Simulation summary

[LDA] Cs4PtO4 [C2/m], (010) surface, 9.9 Å film: work function Φ = 3.34 eV
[vdW-DF2] Rh₂InSn, (100) film, about 9 Å thick ({110} on the underlying cubic axes), with Ga for the outermost In: work function Φ = 4.56 eV
[HISS+SOC] delafossite copper(I) gallium oxide(10-10) slab, 6.9 Å film (remark: doubtful): work function Φ = 5.91 eV
[vdW-DF-cx] Mg6InBi5 [P-1], (010) surface, 6.5 Å film: work function Φ = 3.83 eV